r2SCAN gives the SrCuBiS3(0 0 1) surface (P2_1/m) (8.4 Å film) an average nearest-neighbor distance ⟨dNN⟩ of 2.563 Å, a z_max − z_min of the slab's atomic positions of 6.004 Å and a minimum interatomic distance of 2.296 Å.
r2SCAN predicts that a neutral Zn monovacancy (site 3 of 4) in Zn7SSe6 (Imm2) (28-atom cell) has a mean outward displacement of first-shell atoms from the defect site of -0.109 Å and a maximum atomic displacement in the host lattice of 0.182 Å.
r2SCAN predicts that substitutional Nb on the Ni site in Cu3Au-type MnNi3 (1 in 24) has a DOS near EF (about ±0.4 eV) of 0.604 states/eV per atom, a degree of spin polarisation around EF of -28.89 % and a largest on-site spin moment of 3.643 μB.
OFR2 gives LaNi4Ga6 (P-6m2) a volume per atom of 14.7 Å³ per atom.
r2SCAN gives CsCl-type LaIn (Pm-3m) a cell length a of 3.958 Å, a mass per unit volume of 6.795 g/cm3, an average nearest-neighbor distance ⟨dNN⟩ of 3.428 Å and an average distance from La to its 8 nearest neighbors of 3.428 Å. As measured, LaIn (Pm-3m) has a = 3.985 Å (CsCl type, 298 K).
r2SCAN predicts that the InSbTe2(11-20) surface (R3m) (4.3 Å film) has a conduction band minimum below the vacuum level of 3.49 eV.
PBEsol predicts that Sc3CuCd3Si2 (P-62m) has a reflectivity at 589 nm of 54.74 %, a RI at 589 nm of 3.866, a 589 nm extinction coefficient of 3.239, a RI at 193 nm of 1.059 and a 193 nm extinction coefficient of 2.278.
PBEsol gives Nb4B2SnS (P-6m2) (remark: doubtful: the average over energy may be far from the value at the Fermi level itself, and can even change the other way) a DOS near EF (about ±0.4 eV) of 0.401 states/eV per atom.
PBEsol gives the CdHg2Zn2Te5(0 1 0) surface (R3m) (6.7 Å film) a computed direct gap Eg,dir of 1.213 eV.
PBEsol predicts that substitutional Pd on the Ag site in Sr4Ag (R-3m) (1 in 7) has a cell length a of 8.697 Å, a lattice constant c of 10.61 Å, an avg. dopant–NN distance (6 neighbors) of 2.976 Å and a volume change per atom of -1.133 %.
PBEsol gives HfTiB4 (I-4m2) a volume per atom of 9.1 Å³ per atom.
HSE06 predicts that the (100) surface of Cs2TlVSe4 (I-42m) (12.7 Å film) has a conduction band minimum below the vacuum level of 3.44 eV.